* rhombohedral BaTiF6 (space group R-3m): DFT (PBEsol) cell volume per atom 14.1 A^3/atom
* Cd4HgSTe4 (space group R3m): Hartree-Fock cell volume per atom 36.1 A^3/atom
* tetragonal Nb3ZnPt4 (space group I4/mmm): r2SCAN meta-GGA cell volume per atom 15.8 A^3/atom
* InAlSb2 (space group P-4m2), at 2 GPa: SevenNet-l3i5 (machine-learned potential) cell volume per atom 31.8 A^3/atom
* tetragonal Ga4PN2Sb (space group P-4m2): r2SCAN meta-GGA cell volume per atom 17.1 A^3/atom
* triclinic SiGeN2O (space group P1): r2SCAN meta-GGA cell volume per atom 12.2 A^3/atom
* trigonal HfTaGaC (space group P-3m1): MACE-MPA-0 (machine-learned potential) cell volume per atom 15.5 A^3/atom
* MgScPt (space group Cmcm), -3% biaxial strain in the (001) plane: r2SCAN meta-GGA cell volume per atom 18.1 A^3/atom